tetragonal Mg$_{4}$Y$_{5}$Zn (P4/mmm), (101) surface, d$_{slab}$ = 10.8 Å
functional: HSE12
work function φ: 3.20 eV

monoclinic Ni$_{3}$Ge$_{4}$ (C2/m), (001) surface, d$_{slab}$ = 14.0 Å
functional: DFT (LDA)
remark: doubtful: it includes the strain energy of another functional's geometry
specific surface energy: 1.52 J m⁻²

K2NiF4-type Rb$_{2}$NiF$_{4}$
functional: AM05
maximum local spin moment: 1.498 μ_B

RuRhTe4 (P21/c), (001) surface, 12.8 Å film
functional: DFT (LDA)
density of states N(E) averaged over approximately E$_{F}$ ± 0.2 eV: 0.476 states/eV per atom

monoclinic Ti$_{2}$Sn$_{2}$S$_{5}$Se$_{3}$ (Cm), As incorporated on the S sublattice (As$_{\mathrm{S}}$) (site 3 of 4), 1/10 substitution
functional: DFT (LDA)
remark: doubtful: it includes the strain energy of another functional's geometry
substitutional energy: 1.69 eV

rhombohedral LuHCl (R$\bar{3}$m), ultrathin sheet, number of layers: 1
functional: vdW-DF-cx
density of states N(E) averaged over approximately E$_{F}$ ± 0.2 eV: 0.150 states/eV per atom

A15 Nb3Sn (Pm-3n), Au substituting for Nb, 1 in 24
functional: vdW-DF
remark: doubtful: it includes the strain energy of another functional's geometry
substitutional energy: 0.05 eV

trigonal Y$_{3}$Zr$_{2}$N$_{4}$ (P$\bar{3}$m1), Sn incorporated on the Zr sublattice (Sn$_{\mathrm{Zr}}$), 1/8 substitution
functional: MS-PBEl
remark: doubtful: it includes the strain energy of another functional's geometry
substitutional energy: 5.83 eV

hexagonal ZrCuSn (P$\bar{6}$m2), (11$\bar{2}$0) surface, d$_{slab}$ = 4.4 Å
functional: HISS
remark: doubtful: it includes the strain energy of another functional's geometry
specific surface energy: 1.51 J m⁻²

Ba4SO3 (P-43m)
functional: AM05
isotropic aggregate V$_{S}$: 1.201 km/s
Debye characteristic temperature from elastic data: 132.2 K

rhombohedral In$_{2}$Ga$_{2}$STe$_{3}$ (R3m), (11$\bar{2}$0) surface, d$_{slab}$ = 4.1 Å
functional: AM05
remark: doubtful: it includes the strain energy of another functional's geometry
specific surface energy: 0.11 J m⁻²

Cu$_{5}$Al, slab model of the (10$\bar{1}$0) surface, approximately 8 Å in thickness, {11-20}-oriented in the parent hexagonal frame, cobalt in place of the outermost copper
functional: DFT-PBEsol
net magnetization: 0.49 Bohr magnetons per atom

monoclinic Ag$_{3}$Zn$_{2}$F$_{8}$ (C2/m), (010) surface, d$_{slab}$ = 9.6 Å
functional: DFT-HSE06
computed E$_{gap}$: 0.00 eV

hexagonal La$_{2}$Cu$_{3}$Ga$_{6}$ (P$\bar{6}$2m), (10$\bar{1}$0) surface, d$_{slab}$ = 19.7 Å
functional: DFT-HSE06
computed E$_{gap}$: 0.00 eV

monoclinic MgZnMo$_{2}$O$_{8}$ (P2)
functional: HSE03
computed widest band gap in the vicinity of the Fermi level: 3.467 eV
computed highest occupied to lowest unoccupied eigenvalue gap: 3.467 eV

orthorhombic GaTaO$_{4}$ (Pbcn)
functional: DFT-PBEsol
direction-averaged hole mass m$_{h}$ (harmonic mean): 1.628 mₑ
Voigt–Reuss–Hill shear modulus: 116.3 GPa
Young's modulus (Voigt–Reuss–Hill average): 300.5 GPa
ν$_{VRH}$: 0.291
polycrystalline longitudinal sound velocity: 6.924 km/s

CrFe2Ga (F-43m)
functional: DFT-r2SCAN
density of states N(E) averaged over approximately E$_{F}$ ± 0.4 eV: 0.839 states/eV per atom
spin polarization near E$_{F}$: 22.21 %
maximum local spin moment: 2.764 μ_B

tetragonal Sr$_{2}$MgAu$_{4}$Si$_{3}$ (P$\bar{4}$m2), neutral Mg monovacancy (V$_{\mathrm{Mg}}$), 40-atom cell, chemical potentials of the pure elements
functional: DFT-PBEsol
E$_{f}$: 0.95 eV

rhombohedral BaVS$_{2}$O$_{8}$ (R$\bar{3}$), W incorporated on the vanadium sublattice (W$_{\mathrm{V}}$), 1/4 substitution
functional: DFT-HSE06
remark: doubtful: it includes the strain energy of another functional's geometry
substitutional energy: 7.24 eV

monoclinic AmI$_{2}$ (P2$_{1}$/c), (001) surface, d$_{slab}$ = 7.6 Å
functional: r2SCAN+SOC
remark: doubtful: it includes the strain energy of another functional's geometry
specific surface energy: 0.26 J m⁻²

triclinic Ba$_{2}$Al$_{3}$ (P$\bar{1}$), neutral Al monovacancy (V$_{\mathrm{Al}}$) (site 2 of 2), 30-atom cell, Ba-rich growth conditions
functional: r2SCAN+SOC
remark: doubtful: it includes the strain energy of another functional's geometry
E$_{f}$: 0.31 eV

monoclinic CsBr$_{2}$ (C2/m)
functional: CAM-B3LYP
bulk modulus B$_{0}$: 8 GPa

monoclinic MoVPt$_{2}$Se$_{8}$ (P2)
functional: r2SCAN+rVV10
remark: doubtful
avg. interlayer spacing: 5.973 angstrom

tetragonal Mo$_{3}$MnRu$_{2}$ (P4/mmm)
functional: DFT-HSE06
density of states N(E) averaged over approximately E$_{F}$ ± 0.4 eV: 0.640 states/eV per atom
spin polarization near E$_{F}$: 3.11 %
maximum local spin moment: 3.993 μ_B

tetragonal In$_{4}$AlP$_{3}$Sb$_{2}$ (I$\bar{4}$m2), (100) surface, d$_{slab}$ = 4.3 Å
functional: AM05
remark: doubtful: it includes the strain energy of another functional's geometry
specific surface energy: 0.47 J m⁻²

trigonal TaW$_{3}$S$_{7}$Te (P3m1), neutral native S interstitial (S$_{\mathrm{i}}$), calculated in a cell of 36 atoms
functional: r2SCAN+D3(BJ)
remark: doubtful: the cells may differ in a second way, such as a distortion that only some of them made, so their differences needn't come from the stated change
density of states N(E) averaged over approximately E$_{F}$ ± 0.4 eV: 0.204 states/eV per atom

Sn4GeSe10 (P-3m1), Sb substituting for Sn (site 2 of 2), 1 in 12
functional: r2SCAN+D3(BJ)
lattice constant a: 3.783 angstrom
lattice parameter c: 31.06 angstrom
⟨d⟩ from the doped site to its 6 NNs: 2.744 angstrom
change in average atomic volume: 0.243 %

tetragonal Zr$_{2}$CuAs$_{4}$ (P$\bar{4}$m2), neutral antisite Zr on the Cu sublattice (Zr$_{\mathrm{Cu}}$), 28-atom cell, chemical potentials of the pure elements
functional: DFT-PBEsol
remark: doubtful
E$_{f}$: 0.95 eV

cubic Rb$_{3}$CrH$_{6}$ (Fm$\bar{3}$m), (110) surface, d$_{slab}$ = 9.3 Å
functional: DFT-HSE06
computed E$_{gap}$: 3.29 eV

rhombohedral CsRhSe$_{2}$ (R3m), neutral interstitial Cu (Cu$_{\mathrm{i}}$), calculated in a cell of 28 atoms
functional: DFT-r2SCAN
net spin magnetisation per cell: 1.001 μ_B
maximum local spin moment: 0.141 μ_B

triclinic InGa$_{3}$Al$_{2}$P$_{3}$Sb$_{2}$As (P1)
functional: DFT-PBEsol
ΔE$_{mix}$ vs. R3 In$_{4}$Al$_{2}$P$_{3}$Sb$_{2}$As and R3 Ga$_{4}$Al$_{2}$P$_{3}$Sb$_{2}$As: 13.01 meV atom⁻¹

monoclinic Bi$_{5}$SbS$_{3}$Te$_{6}$ (Cm)
functional: DFT (LDA)
formation energy: -0.21 eV atom⁻¹